| Compound | Space group | Theory | Average volume per atom [Å³ per atom] |
|---|---|---|---|
| intermetallic Ba2In6Ga3 | P-62m | DFT-r2SCAN | 28 |
| palladium vanadium selenide PdV2Se6 | C2/m | r²SCAN+rVV10 | 20 |